DFT results

Task: estimate the r2SCAN meta-GGA result for oxygen vacancy in TiN(001)/m-HfO2(010)/TiN(001) stack with 3.7 extra O atoms per nm² (6.7 Å from the electrode's outer plane at interface 2, in the monoclinic HfO2, at a site bonded to 3 Hf, 9.4×10¹³ per cm²) (remark: one site in one model).
Answer: charge state at the electrode's Fermi level 2 e, number of Bader electrons that the electrode gains from the defect 1.08 and shortest distance across the vacancy, Hf-Hf 3.68 Å

Q: What does LAK give for substitutional Cl_O in the a-Al2O3-based stack between Mo(110) electrodes, O excess 6.2 nm⁻² (8.7 Å from the electrode's outer plane at interface 1, in the amorphous Al2O3, at a site bonded to 3 Al, 8.9×10¹³ per cm²) (remark: one site in one model)?
A: The charge state at the electrode's Fermi level is 1 e, the number of Bader electrons that the electrode gains from the defect is 0.47 and the Bader charge of the Cl atom is -0.88 e.

Task: estimate the HSE06 hybrid DFT result for the O vacancy in TiN(001)/m-ZrO2(010)/TiN(001) (4.6 Å from the electrode's outer plane at interface 1, in the monoclinic ZrO2, at a site bonded to 3 Zr, 9.2×10¹³ per cm²) (remark: one site in one model; includes another atom's leaving its site).
Answer: charge state at the electrode's Fermi level 2 e, number of Bader electrons that the electrode gains from the defect 0.78 and shortest distance across the vacancy, Zr-Zr 4.52 Å

Task: estimate the r2SCAN meta-GGA result for Al on Hf's site in a stack of monoclinic HfO2(010) between Pt(111) electrodes (10.5 Å from the electrode's outer plane at interface 2, in the monoclinic HfO2, at a site bonded to 7 O, 9.4×10¹³ per cm²) (remark: one site in one model).
Answer: charge state at the electrode's Fermi level -1 e, number of Bader electrons that the electrode gains from the defect -0.38, Bader charge of the Al atom 2.60 e and length of the Al atom's shortest bond, to O 1.85 Å

Q: What does HSE06 hybrid DFT give for F on O's site in a stack of amorphous SiO2 between Ru(0001) electrodes with 1.1 more O per nm² (7.2 Å from the electrode's outer plane at interface 1, in the amorphous SiO2, at a site bonded to 2 Si, 10.5×10¹³ per cm²) (remark: one site in one model; another charge is nearly as low; includes a false magnetism of the electrode)?
A: The charge state at the electrode's Fermi level is 0.00 e, the number of Bader electrons that the electrode gains from the defect is 0.02, the length of the F atom's shortest bond, to Si is 1.57 Å and the Bader charge of the F atom is -0.87 e.

Q: What does r2SCAN meta-GGA give for an O vacancy in a stack of monoclinic HfO2(010) between W(110) electrodes with 5.6 more O per nm² (7.3 Å from the electrode's outer plane at interface 2, in the monoclinic HfO2, at a site bonded to 3 Hf, 9.4×10¹³ per cm²) (remark: one site in one model; another charge is nearly as low)?
A: The charge state at the electrode's Fermi level is 1 e, the number of Bader electrons that the electrode gains from the defect is 0.39 and the shortest distance across the vacancy, Hf-Hf is 3.45 Å.

Task: estimate the HSE06 hybrid DFT result for O interstitial in a TaN(001)/amorphous HfO2/TaN(001) stack with 4.8 additional O per nm² (9.7 Å from the electrode's outer plane at interface 1, in the amorphous HfO2, 8.0×10¹³ per cm²) (remark: one site in one model).
Answer: charge state at the electrode's Fermi level -2 e, number of Bader electrons that the electrode gains from the defect -0.89, length of the O atom's shortest bond, to Hf 2.05 Å and Bader charge of the O atom -1.34 e

Q: What does r2SCAN meta-GGA give for Al on Hf's site in a stack of monoclinic HfO2(001) between Ti3AlC(001) electrodes (5.2 Å from the electrode's outer plane at interface 1, in the monoclinic HfO2, at a site bonded to 7 O, 7.5×10¹³ per cm²) (remark: one site in one model)?
A: The charge state at the electrode's Fermi level is -1 e, the number of Bader electrons that the electrode gains from the defect is -0.13, the Bader charge of the Al atom is 2.60 e and the length of the Al atom's shortest bond, to O is 1.87 Å.

Task: estimate the r2SCAN meta-GGA result for La on Hf's site in a stack of monoclinic HfO2(010) between Mo(110) electrodes with 5.6 more O per nm² (8.0 Å from the electrode's outer plane at interface 1, in the monoclinic HfO2, at a site bonded to 7 O, 9.4×10¹³ per cm²) (remark: one site in one model).
Answer: charge state at the electrode's Fermi level -1 e, number of Bader electrons that the electrode gains from the defect -0.39, Bader charge of the La atom 2.14 e and length of the La atom's shortest bond, to O 2.24 Å

Q: What does LAK give for substitutional N_O in the a-Al2O3-based stack between W(110) electrodes, O excess 6.2 nm⁻² (8.8 Å from the electrode's outer plane at interface 1, in the amorphous Al2O3, at a site bonded to 3 Al, 8.8×10¹³ per cm²) (remark: one site in one model; includes another atom's leaving its site)?
A: The charge state at the electrode's Fermi level is -1 e.

Task: estimate the HSE06 hybrid DFT result for an O vacancy in a stack of amorphous Ta2O5 between TiN(001) electrodes (5.1 Å from the electrode's outer plane at interface 1, in the amorphous Ta2O5, at a site bonded to 3 Ta, 8.6×10¹³ per cm²) (remark: one site in one model).
Answer: charge state at the electrode's Fermi level 2 e, number of Bader electrons that the electrode gains from the defect 0.78 and shortest distance across the vacancy, Ta-Ta 3.72 Å

Q: What does r2SCAN meta-GGA give for the La_Zr defect in an MIM stack of orthorhombic Hf0.5Zr0.5O2 between W(001) electrodes (8.1 Å from the electrode's outer plane at interface 2, in the orthorhombic Hf0.5Zr0.5O2, at a site bonded to 7 O, 7.5×10¹³ per cm²) (remark: one site in one model)?
A: The charge state at the electrode's Fermi level is -1 e, the number of Bader electrons that the electrode gains from the defect is -0.25, the Bader charge of the La atom is 2.16 e and the length of the La atom's shortest bond, to O is 2.23 Å.